Simulation summary

| crystal | space group | system | functional | remark | result |
|---|---|---|---|---|---|
| gaseous Nb(OMe)⁺ | - | quartet, cation of: methoxoniobium | ωB97X-D3(BJ) | - | zero-point energy correction 1.136 eV; lowest harmonic wavenumber ν̃_min 165 cm^-1; highest vibrational frequency in the harmonic approximation 3200 cm^-1 |
| a-InGaZnO4 at a low density of 5.24 g/cm³ | - | H atom (of a hydroxyl; nearest O at 0.992 and 1.68 Å; its O has Ga at 1.85 Å (which has 4 O), In at 2.18 Å (5 O)) at interstitial H (charge -1; as a hydroxyl; nearest metals Ga at 2.5 Å, In at 2.6 Å, Zn at 2.8 Å, In at 3.0 Å and In at 3.1 Å) | r2SCAN | such values missed their lab check, which had only other elements; a learned potential made the glass; metals trap two of the electrons, and in HSE06 such forms are almost never as stable as charge +1 | quadrupolar coupling C_Q(²H) 0.211 MHz; EFG tensor asymmetry 0.10 |
| butanal adsorbed on amorphous SiO2 with 4.1 F per nm² | - | coverage 0.69 per nm², reacted: its O on 1 Si, 1 of its C on 1 O, inserted into a surface bond, and in the surface 1 Si-O bond opened | ωB97M-V//r2SCAN+rVV10 | not checked against measurements; one small patch, and a learned potential made the glass; the surface is metastable, as it has a lower form; other products may be lower | reactive adsorption energy relative to the gas-phase molecule (negative = exothermic) -1.18 eV |
| dissociation of SiOC(CH3)(CHC(CH3)(O))* into acac* and Si* on Cu(111) | - | acac: acetylacetonate | RPBE//rev-vdW-DF2 | not checked against measurements | reaction energy for separately adsorbed reactants and products 0.93 eV |
| decomposition of MoN(CO)2* to Mo(CO)2* + N* on the Mo/N-terminated (001) surface of β-Mo2N | - | - | rev-vdW-DF2 | this method missed its lab check; the barrier may be far too high, as the path may not begin at the reactant's lowest pose | reaction barrier measured from the adsorbed reactant 0.78 eV |
| amorphous In-Zn-O with In:Zn = 1:1 | - | H atom (neighbours In at 1.80 Å (which has 4 O), In at 1.82 Å (5 O); nearest O at 2.53 and 2.58 Å; H at 2.25 Å) at an O vacancy holding two H (charge 0; as two H on metals; the missing O was bonded to 4 In; nearest metals In at 2.1 Å, In at 2.2 Å, In at 2.2 Å, In at 2.3 Å and Zn at 3.5 Å) | HSE06 on r2SCAN geometries | such values missed their lab check, which had only other elements; a learned potential made the glass | quadrupolar coupling C_Q(²H) 0.094 MHz; EFG tensor asymmetry 0.01 |
| AlN(0001) with 3 NH2 + 1 NH3 per four top-layer Al atoms, one on each | - | etch step *Al + *NH2 + HI(g) → *Al-I + NH3(g) (HI turning NH2 into NH3), 1.00 nm² cell | transition-state theory on rev-vdW-DF2//r2SCAN+rVV10 | not checked against measurements; a higher saddle may lie on the way; the polar slab has an unscreened field; the products lie above the transition state; the saddle covers only a later part of the step; the saddle may be that of another motion | base-10 logarithm of the reaction rate in s⁻¹ per unoccupied site, starting from the gaseous reactant at 1 Torr and 25 °C 0.6; base-10 logarithm of the reaction rate in s⁻¹ per unoccupied site, starting from the gaseous reactant at 1 Torr and 250 °C 1.2; base-10 logarithm of the reaction rate in s⁻¹ per unoccupied site, starting from the gaseous reactant at 1 Torr and 600 °C 1.5; log10 of the barrier-crossing rate constant in s⁻¹ from the path's initial state at 25 °C 6.8; log10 of the barrier-crossing rate constant in s⁻¹ from the path's initial state at 250 °C 9.5; log10 of the barrier-crossing rate constant in s⁻¹ from the path's initial state at 600 °C 11.0 |
| Au(111) with 5.2×10¹⁴ Cl/cm² on its terrace | - | etch step *AuCl + *Cl → AuCl2(g) (the Au is an adatom, and takes Cl from the terrace), 1.16 nm² cell | RPBE//r2SCAN+rVV10 | not checked against measurements | energy barrier 0.38 eV; transition-state energy relative to the adsorbed products 1.00 eV |
| one N atom replacing one O atom in amorphous In-Ga oxide (In:Ga atomic ratio 1:5) | - | at an O site originally bonded to Ga at 1.85 Å, Ga at 1.90 Å, Ga at 1.91 Å | r2SCAN | a learned potential made the glass; not checked against measurements, and a related check on crystals missed; a single hole may be bound too weakly; one site in one model | donor level (+/0) below E_c 1.28 eV; acceptor level (0/−) below E_c 1.45 eV; donor level (+/0) above E_v 0.87 eV; acceptor level (0/−) above E_v 0.70 eV |
| gaseous In(MeCp) | - | name: (methylcyclopentadienyl)indium | CCSD(T)//ωB97X-D3(BJ) | not checked against measurements | vertical ionization energy 8.15 eV |
| the aqueous cleavage of the Si-Ge bond of SiH2(GeH3)-GeH3 (a cluster model of SiGe) by water (helped by F⁻) | - | 3 further explicit waters, etchant at 1 mol/L, direct path with no adduct | r2SCAN-D4/SMD//B3LYP-D4 | this method missed its lab check; no saddle was found, so a constrained structure stands in for it | G_rel(TS1) for Si-O formation, Si-Ge scission and H transfer (T = 25 °C, separated reactants = 0) 92.2 kJ/mol |
| tetragonal Al3Zr (zirconium trialuminide) | I4/mmm | interstitial Zr, D023 structure | RPBE + dilute-defect thermodynamics | not checked against measurements | low-temperature effective formation energy at exact stoichiometry 3.53 eV |